SevenNet-l3i5 (machine-learned potential) run on Ge7Si3 [R3m], under biaxial strain of -0.5% in the (11-20) plane finished: average volume per atom = 22 Å3/atom
Stillinger-Weber (force field) run on Cd4Hg4Te7Se [P3m1], under biaxial strain of +2.4% in the (10-10) plane finished: energy difference ΔE with respect to the unstrained lattice = 8.332 meV atom⁻¹, mean in-plane stress σ∥ (positive = tensile) = 1.665 GPa
vdW-DF-cx run on K4Ga4SSe7 [P3m1] finished: calculated E_gap = 0.0 eV
r2SCAN run on Mo2P3F3 [Cmmm], external pressure of 3 GPa finished: average volume per atom = 20 Å3/atom
SevenNet-l3i5 (machine-learned potential) run on Li2CuClBr2 [P3m1] (remark: doubtful: it includes the strain energy of another functional's geometry) finished: E_f = -1.2 eV per atom
AM05 run on HfSnSi2O8 [Pm], +1% biaxial strain in the (001) plane finished: average electron effective mass = 0.43 m_e
MACE-MPA-0 (machine-learned potential) run on ScLuO3 [R3] finished: bulk modulus B = 163 GPa
MACE-MPA-0 (machine-learned potential) run on TiYAl2O6 [P4/mmm] finished: average volume per atom = 10 Å3/atom
PBE run on CuTaCo2 [P4/mmm], fixed TiTaCo2 cell finished: orientation-averaged ρλ product = 7.955 10⁻¹⁶ Ω m², product of resistivity and electron mean free path in the ab plane = 8.308 10⁻¹⁶ Ω m², (ρλ)_c = 7.332 10⁻¹⁶ Ω m²
SevenNet-0 (machine-learned potential) run on Zn2Ga3AlO8 [R-3m] (remark: without LO-TO splitting) finished: ω_max(Γ) = 671 cm^-1
HSE03 run on Mo3ReS8 [P-6m2] finished: magnetic moment = 0.1 μB per atom
LDA run on GeSiC [Imm2] finished: density of states N(E) averaged over approximately EF ± 0.2 eV = 0.101 states/eV per atom